Computed values

## Mn5NbSc2B2 [#127]
r2SCAN meta-GGA results
plasma energy: 3.15 eV
Fermi velocity vF (rms): 3.11 ×10⁵ m/s
bulk resistivity × electron mean free path: 17.7 ×10⁻¹⁶ Ω m²
smallest intraband plasma frequency: 1.76 eV
maximum plasma frequency: 4.84 eV
resistivity × MFP along the best axis: 8.03 ×10⁻¹⁶ Ω m²

## Sn2PdMg2 [#141]
r2SCAN meta-GGA results
plasma energy: 3.09 eV
Fermi velocity vF (rms): 6.19 ×10⁵ m/s
bulk resistivity × electron mean free path: 35.4 ×10⁻¹⁶ Ω m²
smallest intraband plasma frequency: 2.55 eV
maximum plasma frequency: 3.32 eV
resistivity × MFP along the best axis: 30.9 ×10⁻¹⁶ Ω m²

## TiCr2LiSe6 [#164]
r²SCAN+rVV10 results
plasma energy: 1.92 eV
Fermi velocity vF (rms): 3.05 ×10⁵ m/s
bulk resistivity × electron mean free path: 42.8 ×10⁻¹⁶ Ω m²
smallest intraband plasma frequency: 0.34 eV
maximum plasma frequency: 2.33 eV
resistivity × MFP along the best axis: 28.9 ×10⁻¹⁶ Ω m²

## Sr4Zn3Al [Pmm2]
r2SCAN meta-GGA results
plasma energy: 3.34 eV
Fermi velocity vF (rms): 4.29 ×10⁵ m/s
bulk resistivity × electron mean free path: 20.5 ×10⁻¹⁶ Ω m²
smallest intraband plasma frequency: 1.77 eV
maximum plasma frequency: 4.34 eV
resistivity × MFP along the best axis: 12.9 ×10⁻¹⁶ Ω m²